Crystal; Space group; Method; Result
CdGa2Br2Cl2; No. 12; HSE06 hybrid DFT; "theoretical smallest direct band-gap energy E_g,dir 3.35 eV; theoretical fundamental gap including spin–orbit effects 3.29 eV"
C32H30Mn2N2O10; No. 2; HSE06 hybrid DFT; theoretical smallest direct band-gap energy E_g,dir 2.62 eV
TlNiTcF6; No. 74; HSE06 hybrid DFT; theoretical smallest direct band-gap energy E_g,dir 2.67 eV
C11H13Cl2N3OPt; No. 2; HSE06 hybrid DFT; "theoretical smallest direct band-gap energy E_g,dir 3.42 eV; theoretical fundamental gap including spin–orbit effects 3.14 eV; theoretical SOC-corrected minimum direct gap 3.16 eV"
Rb2Pt(H2O2)(CN)4; C2/c; HSE06 hybrid DFT; "theoretical smallest direct band-gap energy E_g,dir 2.59 eV; theoretical fundamental gap including spin–orbit effects 2.43 eV; theoretical SOC-corrected minimum direct gap 2.43 eV"
RaCrF6; No. 12; HSE06 hybrid DFT; "theoretical smallest direct band-gap energy E_g,dir 3.12 eV; theoretical fundamental gap including spin–orbit effects 3.12 eV"
SrHgRuO5; No. 176; HSE06 hybrid DFT; theoretical smallest direct band-gap energy E_g,dir 2.43 eV
orthorhombic strontium uranate; -; r2SCAN meta-GGA; "theoretical smallest direct band-gap energy E_g,dir 2.34 eV; theoretical fundamental gap including spin–orbit effects 1.84 eV"